First-principles data

1. inverse Heusler Mn₂CoSi: r2SCAN meta-GGA net magnetic moment μ 0.75 μB/atom
2. LaRh₅Si₂ (I4/mmm, no. 139): r2SCAN meta-GGA net magnetic moment μ 0.00 μB/atom
3. BaAg₂Sn₂ (I4/mmm, no. 139): r2SCAN meta-GGA net magnetic moment μ 0.00 μB/atom
4. BaCu₂Ge₂ (I4/mmm, no. 139): r2SCAN meta-GGA net magnetic moment μ 0.00 μB/atom
5. vacancy-ordered double perovskite Rb2HfBr6 (Fm-3m): r2SCAN+rVV10 net magnetic moment μ 0.00 μB/atom
6. CuGa₂Te₃I (Cm, no. 8): r2SCAN+rVV10 net magnetic moment μ 0.00 μB/atom
7. Rh₅Ga₂As (Pbam, no. 55): r2SCAN meta-GGA net magnetic moment μ 0.00 μB/atom
8. hexagonal Mn₅Si₃ (P6₃/mcm, no. 193): r2SCAN meta-GGA net magnetic moment μ 1.75 μB/atom
9. SrAg₂Ge₂ (I4/mmm, no. 139): r2SCAN meta-GGA net magnetic moment μ 0.00 μB/atom
10. Na2TiCl6 (Fm-3m): r2SCAN+rVV10 net magnetic moment μ 0.00 μB/atom
11. vacancy-ordered double perovskite Cs₂SnCl₆: r2SCAN+rVV10 net magnetic moment μ 0.00 μB/atom